First-principles data

optB88-vdW//rev-vdW-DF2 run on H abstraction from H2O* by Me-amd* yielding OH* and HMe-amd* on the (111) surface of nickel, HMe-amd: N,N'-dimethylacetamidine, Me-amd: N,N'-dimethylacetamidinate (remark: the same calculation in rev-vdW-DF2 missed its lab check) finished: E_act vs. separately adsorbed reactants = 0.26 eV